bare Al(111), ordered monolayer of the carboxylic acid C11H5F17O2 (R-COOH → RCOO* + ½ H2, R = 1H,1H,2H,2H-perfluorodecyl), 2.42 molecules per nm², 1 per cell | r2SCAN+rVV10 on rev-vdW-DF2 geometries (remark: not checked against measurements) | work function of the uncoated surface 4.16 eV